formula & system & theory & remark & position of the maximum in the electron ionisation cross-section [eV] \\
\hline
gaseous ZnCl(NMe2) & name: chloro(dimethylamido)zinc & binary-encounter-Bethe (BEB) theory on G0W0 levels//ωB97X-D3(BJ) & not checked against measurements & 78 \\
gaseous Ge(CH2tBu)Cl3 & name: trichloro(neopentyl)germane & binary-encounter-Bethe (BEB) theory on G0W0 levels//ωB97X-D3(BJ) & not checked against measurements & 70 \\
gaseous CClBrI2 & name: bromochlorodiiodomethane & binary-encounter-Bethe (BEB) theory on G0W0 levels//ωB97X-D3(BJ) & not checked against measurements & 59 \\
gaseous SiF2Cl2 & name: dichlorodifluorosilane & binary-encounter-Bethe (BEB) theory on G0W0 levels//ωB97X-D3(BJ) & not checked against measurements & 86 \\
gaseous BF(OH2) & name: aquafluoroboron & binary-encounter-Bethe (BEB) theory on G0W0 levels//ωB97X-D3(BJ) & not checked against measurements & 90 \\
gaseous MgCl(OEt) & name: chloro(ethoxo)magnesium & binary-encounter-Bethe (BEB) theory on G0W0 levels//ωB97X-D3(BJ) & not checked against measurements & 71 \\
gaseous Si(OEt)2 & name: diethoxosilicon & binary-encounter-Bethe (BEB) theory on G0W0 levels//ωB97X-D3(BJ) & not checked against measurements & 76 \\
gaseous SiF3(hfac) & name: trifluoro(hexafluoroacetylacetonato)silane & binary-encounter-Bethe (BEB) theory on G0W0 levels//ωB97X-D3(BJ) & not checked against measurements & 111 \\
gaseous SnEt3 & name: triethyltin & binary-encounter-Bethe (BEB) theory on G0W0 levels//ωB97X-D3(BJ) & not checked against measurements & 66 \\
gaseous Zn(CF3)2 & name: bis(trifluoromethyl)zinc & binary-encounter-Bethe (BEB) theory on Hartree-Fock orbitals with an ωB97M-V threshold & not checked against measurements; its ionization threshold is unsure & 126 \\
gaseous BCl2(hfac) & name: dichloro(hexafluoroacetylacetonato)borane & binary-encounter-Bethe (BEB) theory on G0W0 levels//ωB97X-D3(BJ) & not checked against measurements & 94 \\
gaseous PH(NH2) & name: amidohydridophosphorus & binary-encounter-Bethe (BEB) theory on G0W0 levels//ωB97X-D3(BJ) & not checked against measurements; a structure keeps a stray imaginary mode & 64 \\
gaseous [InBr3]2 & name: indium tribromide dimer & binary-encounter-Bethe (BEB) theory on G0W0 levels//ωB97X-D3(BJ) & not checked against measurements & 65 \\
gaseous GeMe2F & name: fluorodimethylgermanium & binary-encounter-Bethe (BEB) theory on G0W0 levels//ωB97X-D3(BJ) & not checked against measurements & 76 \\
gaseous B2(OH)4 & name: tetrahydroxydiboron & binary-encounter-Bethe (BEB) theory on G0W0 levels//ωB97X-D3(BJ) & not checked against measurements & 90 \\
gaseous GeCl3(OMe) & name: trichloro(methoxy)germane & binary-encounter-Bethe (BEB) theory on G0W0 levels//ωB97X-D3(BJ) & not checked against measurements & 73 \\
gaseous c-C3F6O & name: hexafluoropropylene oxide & binary-encounter-Bethe (BEB) theory on G0W0 levels//ωB97X-D3(BJ) & not checked against measurements & 118 \\
gaseous GeMe3F & name: fluorotrimethylgermane & binary-encounter-Bethe (BEB) theory on G0W0 levels//ωB97X-D3(BJ) & not checked against measurements & 77 \\
gaseous SiCl3(iPr-amd) & name: trichloro(N,N'-diisopropylacetamidinato)silane & binary-encounter-Bethe (BEB) theory on G0W0 levels//ωB97X-D3(BJ) & not checked against measurements & 72 \\
gaseous TeCl4 & name: tellurium tetrachloride & binary-encounter-Bethe (BEB) theory on G0W0 levels//ωB97X-D3(BJ) & not checked against measurements & 66 \\
gaseous BH3(NHMe2) & name: (dimethylamine)trihydridoboron & binary-encounter-Bethe (BEB) theory on G0W0 levels//ωB97X-D3(BJ) & not checked against measurements & 72 \\
gaseous GeCl3(OPh) & name: trichloro(phenoxy)germane & binary-encounter-Bethe (BEB) theory on G0W0 levels//ωB97X-D3(BJ) & not checked against measurements & 72 \\
gaseous SnH2(SiH3) & name: dihydrido(silyl)tin & binary-encounter-Bethe (BEB) theory on G0W0 levels//ωB97X-D3(BJ) & not checked against measurements & 52 \\
gaseous SnF2(OH) & name: difluoro(hydroxo)tin & binary-encounter-Bethe (BEB) theory on G0W0 levels//ωB97X-D3(BJ) & not checked against measurements & 95 \\